- monoclinic HfO₂, S substituting for O, on O bonded to 3 Hf at 2.08 Å on average, magnetization 0 μB per cell at charge +6 and 1 μB per cell at charge +5, not the lowest-energy form at charge +6: HISS (remark: it has rearranged away from the named sites; the same atoms are lower as another defect; one charge is never the lowest (negative U); an unsure charge correction; other motions may carry the capture; one vibration describes it poorly; such barriers missed their lab check, and real ones can be far lower) Marcus barrier for conduction-band electron capture by the +6 charge state 0.43 eV
- diamond cubic Si (Fd-3m), Au on Si's site next to In on Si's site, net spin 1 μB at charge +1 and 2 μB at charge 0: DD-r²SCAN (remark: the spin is unsure; such barriers missed their lab check, and real ones can be far lower) Marcus hole-capture barrier, q = 0 0.07 eV